Computed values

r2SCAN+rVV10 predicts that a neutral Se vacancy (site 2 of 2) in a sheet of Mo4S5Se2Te (36-atom cell) (remark: doubtful) has an electron affinity of 4.40 eV. PBEsol gives the (001) face of SrHN [Pnma] (d_slab = 11.1 Å) an electron affinity of 1.21 eV. AM05 gives the (100) face of SrAl₂TiO₆ [C2/c] (d_slab = 7.8 Å) an electron affinity of 2.25 eV. HLE16 predicts that a (100) surface slab of Rb₂NiSb₂ (slab thickness of about 7 Å, surface indexed in the ordered cell) has an electron affinity of 2.09 eV. HSEsol predicts that the (11-20) face of SnGeSeTe [R3m] (d_slab = 4.2 Å) has an electron affinity of 3.79 eV. r2SCAN gives the (100) face of InGa₂As₂Sb [Imm2] (d_slab = 6.3 Å) an electron affinity of 4.52 eV. HISS gives the (010) face of Ag₂HgSnS₃Te [Cm] (d_slab = 16.3 Å) an electron affinity of 4.92 eV. HSE06 predicts that the (100) face of B₂NP [P-4m2] (d_slab = 7.2 Å) has an electron affinity of 4.44 eV. HSE06 gives the (100) surface of AgCuS [Pnma] (4.0 Å film) an electron affinity of 3.37 eV. PBEsol gives the (110) face of TlInF₃ [C2/m] (d_slab = 8.4 Å) an electron affinity of 3.47 eV. MS0 predicts that the (110) face of NaLi₂Sb [Fm-3m] (d_slab = 12.0 Å) has an electron affinity of 2.74 eV. r2SCAN+D3(BJ) predicts that the (10-10) face of BaPdO₃ [P6₃mc] (d_slab = 4.9 Å) has an electron affinity of 2.05 eV. r2SCAN predicts that the (11-20) surface of CsLiTlBi [R3m] (7.3 Å film) has an electron affinity of 2.56 eV. HISS gives the (010) face of Rb₄NiO₄ [C2/m] (d_slab = 12.7 Å) (remark: doubtful: this k-mesh is coarse for a metal) an electron affinity of 3.61 eV. rVV10 predicts that a sheet of CoCl3 [P-31m] (1 layer) has an electron affinity of 5.58 eV. r2SCAN gives the (010) surface of RbAgHgSe2 [C2/m] (8.8 Å film) an electron affinity of 2.84 eV. rev-vdW-DF2 predicts that a two-dimensional crystal of Sc₂CF₂ [R-3m] (3-layer slab) has an electron affinity of 4.20 eV. HSE06 gives a (010) surface slab of CaMgO₂ (~9 Å thick, outermost Mg replaced by Cu) an electron affinity of 2.08 eV. N12-SX predicts that the (110) face of HgZnSe₂ [I-42d] (d_slab = 10.4 Å) has an electron affinity of 4.07 eV. LDA predicts that a two-dimensional crystal of In₃Ga₃SeTe₅ [Cm] (2-layer slab) (remark: doubtful) has an electron affinity of 3.94 eV. BEEF-vdW gives a (100) surface slab of TlHBr₂ (slab thickness of about 7 Å, surface indexed in the ordered cell) an electron affinity of 3.36 eV. rVV10 gives a two-dimensional crystal of In₂Ga₆Se₇S [Cm] (thickness 1 layer) (remark: doubtful) an electron affinity of 4.45 eV. r2SCAN+D3(BJ) predicts that a two-dimensional crystal of ZrS₂ [R-3m] (thickness 1 layer) has an electron affinity of 5.24 eV. HSE06 gives the (100) face of NbSiC₂ [Pmn2₁] (d_slab = 6.3 Å) an electron affinity of 4.08 eV. HISS predicts that the (0001) surface of NpBr3 [P63/m] (6.5 Å film) (remark: doubtful) has an electron affinity of 3.19 eV. LDA predicts that the (001) face of Cd₃O₂Cl₂ [P2₁/c] (d_slab = 6.0 Å) has an electron affinity of 5.11 eV. PBEsol gives the (010) face of K₂SrZn₂S₄ [C2/m] (d_slab = 8.0 Å) an electron affinity of 2.70 eV. r2SCAN predicts that the (010) face of Cd₄HgS₄Te [Cm] (d_slab = 8.4 Å) has an electron affinity of 4.15 eV. PBEsol predicts that a (110) surface slab of LiCaCoH₆ (~9 Å thick, outermost H replaced by F) has an electron affinity of 3.46 eV. HSE12 predicts that the (101) face of CuAlSe₂ [P4₂/m] (d_slab = 12.5 Å) has an electron affinity of 3.23 eV. r2SCAN predicts that the (010) surface of K5AuCl4 [C2/m] (8.9 Å film) has an electron affinity of 1.18 eV. HSE12s predicts that the (100) face of Sr₂TiO₃F₂ [P4/nmm] (d_slab = 9.4 Å) has an electron affinity of 1.89 eV.